Calculated properties

AlLa₃Ge₃ (Imm2) | r²SCAN+rVV10 (remark: the magnetic order is undecided) | largest atomic moment: 0.16 μB | magnetisation: 0.06 T | size of the spin polarisation at Fermi level: 4 % | lead of parallel spins over the best other order: 2 meV per magnetic atom
NiSc₂Si₃ (P6/mmm) | DFT (r2SCAN) | bulk modulus: 117 GPa
DyHg3 (P63/mmc) | DFT (r2SCAN) | density: 13.70 g/cm³ | energy above competing phases: -47 meV/atom | states at Fermi level: 0.45 per eV per atom
Ni₄Fe₅ (103) (I4/mmm) | DFT (r2SCAN) | surface energy: 2.6 J/m²
ε1-Cu3Ge (Pmmn) | DFT (r2SCAN) | mean linear thermal expansion at 300 K in the full quasi-harmonic approximation by r2SCAN: 21.7 10⁻⁶/K | share of the positive part of the expansion at 300 K that modes with a negative Grüneisen parameter cancel, by r2SCAN: 0.00 %
BiCsTe₂ (R3̄m) | r²SCAN+rVV10 | shear modulus: 16 GPa | Young's modulus: 40 GPa
B2 CoTi (110) (Pm3̄m) | DFT (r2SCAN) | adsorption energy of whole H2O in r2SCAN: -0.87 eV
YTaB4 (Pbam) | DFT (r2SCAN) | bulk modulus: 216 GPa